First-principles data

According to vdW-DF3-opt1, orthorhombic SrS3 (strontium trisulfide) (Aea2) ((001) plane strained biaxially by -1.2%) has a hole mass (harmonic mean over directions) of 0.763 m_e. At the r2SCAN level, tetragonal CsClF (I4/mmm) (remark: doubtful) shows a hole mass (harmonic mean over directions) of 4.807 m_e. According to LDA, orthorhombic HgGeTe (Pmn21) (lattice parameters set to HgGeSe values) (remark: doubtful) has a density of states within about 0.2 eV of the Fermi level of 0.412 states/eV per atom. At the PBEsol+SOC level, PbCoF4 (C2/m) shows a largest spin moment on one atom of 2.663 μB and a largest orbital moment on one atom, in size of 0.248 μB. According to PBEsol, tetragonal CrFe5Al2 (I4/mmm) (+2.4% strain along the [001] axis, no transverse cell relaxation) has an energy relative to the unstrained cell of 5.650 meV/atom and a uniaxial stress, positive in tension of 6.654 GPa. According to rSCAN, monoclinic MnPdSeS3 (Cm) (+1.6% strain applied along the [010] axis) has a largest spin moment on one atom of 3.218 μB. According to PBEsol, tetragonal CoFe2Ni9 (P4/mmm) (lattice parameters set to CoPd2Ni9 values) has a mean distance to the nearest neighbour of 2.503 Å and a mean distance from the Fe site to its 12 nearest neighbours of 2.510 Å. According to PET-MAD-S 1.6 (machine-learned potential), rhombohedral ordered HgSe0.75Te0.25 (R3m) has a volume of 31.2 Å³/atom. At the r2SCAN level, orthorhombic TaOBr3 (tantalum oxytribromide) (Aem2) shows an electron effective mass of 3.08 m_e. According to r²SCAN+D3(BJ), monoclinic CCl3F3Si (C2/m) has an electron effective mass of 2.10 m_e. According to PBEsol, tetragonal Nb2MnFeIr2Al2 (P-4m2) has a volume of 13.9 Å³/atom. At the PET-OMat-S (machine-learned potential) level, Ir4Pt5 (I4/mmm) shows an elastic constant C44 of 122.2 GPa, a Poisson's ratio (Hill average) of 0.332, a longitudinal speed of sound in a polycrystal of 4.328 km/s, a transverse speed of sound in a polycrystal of 2.171 km/s and an elastic Debye temperature of 293.3 K. According to MS-PBEl, hexagonal Ti2NbRuN4 (P-6m2) has a density of states within about 0.2 eV of the Fermi level of 0.471 states/eV per atom. According to TASK, Ru4Pd4Ni (I4/mmm) has a density of states within about 0.2 eV of the Fermi level of 1.380 states/eV per atom. According to HSE06, cubic CaHfPb2O6 (F-43m) has an onset of strong absorption (10 per μm) of 5.016 eV, a reflectance at 589 nm of 13.39 %, a refractive index at 589 nm of 2.154, an extinction coefficient at 589 nm of 0.000, a refractive index at 193 nm of 2.171 and an extinction coefficient at 193 nm of 1.261. According to PET-MAD-S 1.6 (machine-learned potential), Ag2CuSbS4 (I-42m) has an elastic constant C44 of 23.57 GPa, a Poisson's ratio (Hill average) of 0.367, a longitudinal speed of sound in a polycrystal of 4.114 km/s, a transverse speed of sound in a polycrystal of 1.884 km/s and an elastic Debye temperature of 224.2 K.